First-principles data

compound & space group & functional & remark & energy of mixing from Cu and Ru in the Fm-3m structure [meV/atom] \\
\hline
CuRu & P4/mmm & PBEsol & doubtful: the cell and its end members may not have kept one structure & 336.5 \\